Simulation summary

Rb3Pb2Br2Cl5 (I4/mmm) by HSE06 -> computed band gap 3.05 eV
CaBeSbH (#156) by HSE06 -> computed band gap 1.87 eV
La5Al2As (#140) by r²SCAN -> computed band gap 0.00 eV
C30H30Er2N2O16 (#2) by HSE06 (remark: 4f levels left out) -> computed band gap 4.42 eV